DFT results

HSE06 hybrid DFT predicts that a neutral H interstitial in SrGa6 (space group P4/mmm) (28-atom cell, Sr-rich) (remark: doubtful: it includes the strain energy of another functional's geometry) has a defect formation energy of 1.64 eV. HSE06@PBE predicts that a Rb2SiF6(110) slab (space group Fm-3m) (d_slab = 8.9 Å) has an electron affinity of 1.23 eV.